First-principles data

cubic Rb2KCoH6 (space group Fm-3m), Cs_Rb defect, sublattice concentration 1/8
functional: DFT (LDA)
computed largest spacing between adjacent energy levels near the Fermi level: 1.502 eV
computed gap between the highest occupied and lowest unoccupied levels: 1.502 eV